* MgO(001)–Ti(0001) interface: r2SCAN+rVV10 with HSE06 band edges Ec − EF at the interface 1.96 eV
* Pm-3m LaCd(110) on P63/mmc InSe(0001), fit 2: r2SCAN+rVV10 with HSE06 band edges (remark: this method failed a lab check: a barrier's change between two metals on one substrate) Ec − EF at the interface 0.446 eV, EF − Ev at the interface 0.676 eV
* P6/mmm MgB2(10-11) on Ia-3 Gd2O3(110): r2SCAN+rVV10 with HSE06 band edges (remark: this method failed a lab check: a barrier's change between two metals on one substrate; 4f levels left out) Ec − EF at the interface 1.11 eV, EF − Ev at the interface 4.28 eV
* EuSi2 on AlAs(001): r2SCAN with HSE06 band edges (remark: this method failed a lab check: a barrier's change between two contacts on one III–V crystal; this method failed a lab check: a barrier's change between two nitrides or other such compounds on Si or Ge) Ec − EF at the interface 1.04 eV, EF − Ev at the interface 0.950 eV
* Zr(0001) deposited on GeS2(001): r2SCAN+rVV10 with HSE06 band edges (remark: this method failed a lab check: a barrier's change between two metals on one substrate) Ec − EF at the interface 1.15 eV, EF − Ev at the interface 2.31 eV
* Pm-3m TmAu(111) on Pnma GeS(100): r2SCAN+rVV10 with HSE06 band edges (remark: this method failed a lab check: a barrier's change between two metals on one substrate; 4f levels left out) Ec − EF at the interface 0.785 eV, EF − Ev at the interface 0.904 eV
* I41/amd Sn(100) on F-43m GaN(110): r2SCAN+rVV10 with HSE06 band edges (remark: this method failed a lab check: a barrier's change between two metals on one substrate) Ec − EF at the interface 0.819 eV, EF − Ev at the interface 2.18 eV
* CoAl on BP(110): r2SCAN with HSE06 band edges (remark: this method failed a lab check: a barrier's change between two contacts on one III–V crystal; this method failed a lab check: a barrier's change between two nitrides or other such compounds on Si or Ge) Ec − EF at the interface 1.39 eV, EF − Ev at the interface 0.558 eV
* Sc on GaSb(110): r2SCAN with HSE06 band edges (remark: this method failed a lab check: a barrier's change between two contacts on one III–V crystal; this method failed a lab check: a barrier's change between two nitrides or other such compounds on Si or Ge) Ec − EF at the interface 0.293 eV, EF − Ev at the interface 0.244 eV
* Tb(10-10) deposited on triclinic HfZrO4(001) [baddeleyite (001)], lattice match 2: r2SCAN+rVV10 with HSE06 band edges (remark: this method failed a lab check: a barrier's change between two metals on one substrate; 4f levels left out) Ec − EF at the interface 0.753 eV, EF − Ev at the interface 4.62 eV
* Ru2Si on CdS(000-1): r2SCAN with HSE06 band edges (remark: this method failed a lab check: a barrier's change between two contacts on one III–V crystal; this method failed a lab check: a barrier's change between two nitrides or other such compounds on Si or Ge) Ec − EF at the interface 1.04 eV, EF − Ev at the interface 1.13 eV
* NiS(02-21) deposited on GeS(100): r2SCAN+rVV10 with HSE06 band edges (remark: this method failed a lab check: a barrier's change between two metals on one substrate) Ec − EF at the interface 0.969 eV, EF − Ev at the interface 0.719 eV
* Ir(100)/single-layer GaS: r2SCAN+rVV10 with HSE06 band edges (remark: the sheet didn't stay whole; this method failed a lab check: a barrier's change between two contacts, against spectra) Ec − EF at the interface 1.17 eV, EF − Ev at the interface 2.10 eV
* LaSi2 on InAlAs2(110): r2SCAN with HSE06 band edges (remark: this method failed a lab check: a barrier's change between two contacts on one III–V crystal; this method failed a lab check: a barrier's change between two nitrides or other such compounds on Si or Ge) Ec − EF at the interface 0.333 eV, EF − Ev at the interface 1.03 eV
* baddeleyite-structured ZrO2(−111)–Os(0001) interface: r2SCAN+rVV10 with HSE06 band edges Ec − EF at the interface 2.05 eV
* Pt(001) on YOF(0001) (rhombohedral oxyfluoride structure): r2SCAN+rVV10 with HSE06 band edges Ec − EF at the interface 4.24 eV